Simulation summary

Within r2SCAN+rVV10, C9H6INO [P21/c] is found to have an E_f of 0.1 eV per atom.

Within r2SCAN, BaPdCuSb2 (barium palladium copper antimonide) [P4/nmm, tetragonal] is found to have a number of electrons in occupied 5p states per Ba atom of 6.0, a Ba 5p-band center vs. E_F (occupied states) of -13.50 eV, a number of electrons in occupied 4d states per Pd atom of 9.4, a Pd 4d-band center vs. E_F (occupied states) of -3.31 eV, a number of electrons in occupied 3d states per Cu atom of 9.8 and a Cu 3d-band center vs. E_F (occupied states) of -2.78 eV.